First-principles data

Formula; Case; Theory; Remark; Mean Cl-Ir ICOHP (added Cl bonded to 1 Ir) [eV]; Mean Cl-Ir bond order ICOBI (added Cl bonded to 1 Ir)
Ir(111), with a quarter layer of O in fcc hollows (2×2), after adsorbing 15.7 Cl per nm²; 1.02 nm² cell; r²SCAN+rVV10; "a rebuilt layer, which a real surface needn't reach; from a provisional projection"; -3.85; 0.66